First-principles data

Formula & Theory & Remark & Result \\
\hline
Σ13 (431)[-111] symmetric tilt grain boundary in L12 Al3Sc & RPBE & not checked against measurements & σGB (grain boundary energy) 0.965 J m-2 \\
Σ25 (534)[11-2] symmetric tilt grain boundary in fcc Al & r2SCAN meta-GGA & this method missed its lab check & grain boundary formation energy 0.608 J m-2; excess volume per unit interface area 0.40 Å \\
the asymmetric 35.4° grain boundary (1 -4 1)/(-11 -4 5) (Σ27) in fcc Ag & DFT (PBEsol) & not checked against measurements & grain boundary formation energy 0.7 J m-2 \\
asymmetric 52.2° grain boundary (5 -11 3)/(-5 -9 7) (Σ31) in bcc Mo & DFT (PBEsol) & not checked against measurements & grain boundary formation energy 1.98 J m-2 \\
asymmetric 22.6° grain boundary (13 -11 3)/(7 13 -9) (Σ13) in fcc Cu & RPBE & not checked against measurements & grain boundary formation energy 0.64 J m-2 \\
asymmetric 43.2° grain boundary (5 -8 4)/(-10 -2 1) (Σ35) in L12 Al3Li & RPBE & not checked against measurements & grain boundary formation energy 0.55 J m-2 \\
(101)[010] symmetric tilt grain boundary in θ-CuAl2 & DFT (PBEsol) & not checked against measurements; a lower structure may exist; sensitive to the k-points & σGB (grain boundary energy) 0.285 J m-2 \\
(113)[1-10] symmetrical tilt grain boundary in C11b WSi2 & DFT (PBEsol) & not checked against measurements & σGB (grain boundary energy) 2.094 J m-2 \\
Σ17 (410)[001] symmetric tilt grain boundary in fluorite CoSi2 & RPBE & not checked against measurements; may include another fault beside the boundary; a lower structure may exist & σGB (grain boundary energy) 1.016 J m-2 \\
(31-42) twin interface in Hf (hcp) & RPBE & the same calculation in r2SCAN missed its lab check; may depend on the cell's size; the boundary is a wide layer & σGB (grain boundary energy) 0.861 J m-2 \\
Σ5 [001] symmetric tilt GB with (310) boundary plane in fcc Rh & RPBE & the same calculation in r2SCAN missed its lab check & σGB (grain boundary energy) 1.317 J m-2 \\
beta-Ga2O3 (-312) twin GB & r2SCAN meta-GGA & not checked against measurements; a lower structure may exist & σGB (grain boundary energy) 1.380 J m-2; interfacial excess volume per unit area 0.42 Å \\
asymmetric tilt GB with tilt axis [110], misorientation angle 34.3° and boundary planes (-6 6 5) and (1 -1 -3) in CsCl-type NiAl & RPBE & not checked against measurements; a lower structure may exist & grain boundary formation energy 0.97 J m-2 \\
(-101) TB in monoclinic HfO2 & HSE06 hybrid DFT & not checked against measurements & σGB (grain boundary energy) 0.735 J m-2 \\
the Σ15 (5-12)[11-2] symmetric tilt grain boundary in fluorite NiSi2 & RPBE & not checked against measurements & σGB (grain boundary energy) 0.875 J m-2 \\
the asymmetric 96° grain boundary (3 -2 5)/(-4 1 -5) in MnP-type NiSi & DFT (PBEsol) & not checked against measurements; a lower structure may exist & grain boundary formation energy 1.06 J m-2 \\
(431) twin boundary in C11b-structured MoSi2 & DFT (PBEsol) & not checked against measurements & σGB (grain boundary energy) 1.573 J m-2 \\
(22-1)/(001)[1-10] asymmetric tilt CSL boundary (Σ = 3) in B1-phase TaC & DFT (PBEsol) & not checked against measurements & σGB (grain boundary energy) 1.989 J m-2 \\
the Σ5 (430)/(100)[001] asymmetric tilt grain boundary in rock-salt TiN & r2SCAN meta-GGA & not checked against measurements & grain boundary formation energy 2.055 J m-2; excess volume per unit interface area 0.83 Å \\
the Σ17 (410)[001] symmetric tilt grain boundary in rock-salt HfN & r2SCAN meta-GGA & not checked against measurements & σGB (grain boundary energy) 2.002 J m-2; interfacial excess volume per unit area 0.84 Å \\
asymmetric 52.2° grain boundary (3 -4 0)/(2 -11 10) (Σ75) in bcc Nb & r2SCAN meta-GGA & not checked against measurements; may depend on the cell's size & grain boundary formation energy 1 J m-2 \\
the (50-51)[1-210] symmetric tilt grain boundary in hcp Ru & r2SCAN meta-GGA & this method missed its lab check & grain boundary formation energy 1.69 J m-2; excess volume per unit interface area 0.22 Å \\
the asymmetric 50.1° grain boundary (2 -3 0)/(-2 8 -7) (Σ39) in CsCl-type IrAl & RPBE & not checked against measurements & grain boundary formation energy 1.38 J m-2 \\
Σ83 (119)[1-10] symmetric tilt grain boundary in diamond-cubic C & DFT (PBEsol) & not checked against measurements; a lower structure may exist & σGB (grain boundary energy) 3.299 J m-2 \\